DFT results

Crystal & Case & Theory & Remark & Result \\
\hline
amorphous SiOCN with 11% H (modelled as Si40O40N18C10H14) & reaction Si-O + H2O → Si-OH + H-O of one molecule with one Si-O bond, at one 1.63 Å bond picked as typical, with the attacked Si bonded to 2 O, 1 N and 1 C, and the leaving O to 2 Si at an angle of 126° to the bond, at the transition state & r2SCAN+rVV10 & the glass is a bond-switching model; the attacked bond doesn't fully break & imaginary normal-mode frequency with the remainder of the glass matrix immobilized 1046 cm-1; internuclear distance r between the attacked silicon and the leaving oxygen 1.84 Å; Si–O distance (attacked atom to the molecule's O) 1.80 Å; distance of the transferred hydrogen atom from the molecule's oxygen atom 1.20 Å; O···H distance (leaving atom to transferred atom) 1.24 Å \\
amorphous SiO$_2$ with one OH group per six Si atoms (Si$_{36}$O$_{75}$H$_6$ model) & reaction Si-OH + H2 → Si-H + H2O of one molecule with one Si-OH bond, at one 1.62 Å bond picked as typical, with the attacked Si bonded to 4 O, and the leaving O to 1 H and 1 Si at an angle of 116° to the bond, at the transition state & r2SCAN+rVV10 & the glass is a bond-switching model & imaginary normal-mode frequency with the remainder of the glass matrix immobilized 1152 cm-1; internuclear distance r between the attacked silicon and the leaving oxygen 1.84 Å; distance between the attacked Si and the attacking H of the molecule 1.66 Å; distance between the molecule's attacking and transferred hydrogen atoms 1.08 Å; O···H distance (leaving atom to transferred atom) 1.17 Å \\
amorphous SiCN:H with a hydrogen content of 39 at.% (simulation cell Si$_{36}$N$_{22}$C$_{28}$H$_{54}$) & reaction Si-N + H2S → Si-SH + H-N of one molecule with one Si-N bond, at one 1.75 Å bond picked as typical, with the attacked Si bonded to 1 N and 3 C, and the leaving N to 3 Si at angles of 119° and 143° to the bond, at the transition state & r2SCAN+rVV10 & the glass is a bond-switching model & imaginary normal-mode frequency with the remainder of the glass matrix immobilized 1437 cm-1; internuclear distance r between the attacked silicon and the leaving nitrogen 1.85 Å; Si–S distance (attacked atom to the molecule's S) 2.43 Å; distance of the transferred hydrogen atom from the molecule's sulfur atom 1.72 Å; N···H distance (leaving atom to transferred atom) 1.45 Å \\
organosilica glass (SiCOH) with Si:CH3 = 3:1 (model composition Si$_{30}$C$_{10}$O$_{55}$H$_{30}$) & reaction Si-CH3 + HCl → Si-Cl + CH4 of one molecule with one Si-CH3 bond, at the top of the barrier for cleaving one typical 1.84 Å bond between the attacked Si center with 3 O and 1 C ligands and a leaving C connected to 3 H and 1 Si at 107, 113 and 114 degrees to that bond & r2SCAN+rVV10 & the glass is a bond-switching model & imaginary normal-mode frequency with the remainder of the glass matrix immobilized 240 cm-1; internuclear distance r between the attacked silicon and the leaving carbon 2.15 Å; Si–Cl distance (attacked atom to the molecule's Cl) 2.59 Å; distance of the transferred hydrogen atom from the molecule's chlorine atom 1.89 Å; C···H distance (leaving atom to transferred atom) 1.17 Å \\